- gallium nitride (space group P63mc), Na replacing Ga at a screw-type threading dislocation with a c-type Burgers vector, Burgers vector [0001], line along [0001], lowest core structure found, one defect per 10.4 Å of line: DFT-r2SCAN distance between sodium and its closest atom in the bulk, charge -2 2.2 Å, Lowdin charge of Na, bulk defect in charge state -2 0.80 e
- Na atom dissolved interstitially in amorphous Al2SiO5, charge +1, mean over cells' lowest sites: DFT-r2SCAN (remark: this method missed its lab check; a learned potential made the glass) d_NN of Na 2.27 Å